| compound | space group | system | method | remark | result |
|---|---|---|---|---|---|
| AlN | - | Ti-H pair (Ti_Al–H_i), charge -2, spin 1, about Cs symmetry, nucleus: Al with 4 N at 1.80 to 1.91 Å, 3.15 Å from the atom with the most spin, mean of 2 alike | r2SCAN on HSE06 geometries | the isotropic part lacks core polarization | ²⁷Al Fermi contact coupling A_iso 15.4 MHz; ²⁷Al anisotropic hyperfine constant b (A∥ = a + 2b) 0.77 MHz |
| WC | P-6m2, No. 187 | F hopping between interstitial positions, kick-out path with F replacing lattice C, fastest axis [001], HF and H2 partial pressures of 1 bar each, dilute limit, compound formation neglected | r2SCAN + harmonic transition-state theory | not checked against measurements; a lower path may have been missed | log₁₀ of the permeability Φ (atoms m⁻¹ s⁻¹) at 100 °C -99.9; log₁₀ of the permeability Φ (atoms m⁻¹ s⁻¹) at 400 °C -47.4; log₁₀ of the permeability Φ (atoms m⁻¹ s⁻¹) at 800 °C -23.0 |
| a-Ga-Zn-O (cation ratio Ga:Zn = 5:1) | - | O atom (neighbours Ga at 1.89 Å (which has 4 O), Ga at 1.90 Å (4 O), Ga at 2.02 Å (5 O), Ga at 2.05 Å (5 O); 3.69 Å from the defect) at an O vacancy (charge +2; the missing O was bonded to 3 Ga; nearest metals Ga at 1.8 Å, Ga at 1.9 Å, Ga at 2.6 Å, Ga at 3.2 Å and Ga at 3.3 Å) | r2SCAN | such values missed their lab check; a learned potential made the glass; includes a lasting rearrangement of the glass | ¹⁷O QCC (C_Q) -3.11 MHz; EFG asymmetry parameter η 0.57 |
| Co | Fm-3m, No. 225 | close-packed A-step edge (square microfacet) on the (111) face, non-reconstructed (112) vicinal slab, 1 ML step height, 5.7 Å terrace width | r2SCAN+rVV10 on rescaled PBEsol geometries | such dipoles came out smaller than the few measured ones | step dipole moment per repeat unit (positive when it reduces the work function) 0.201 D |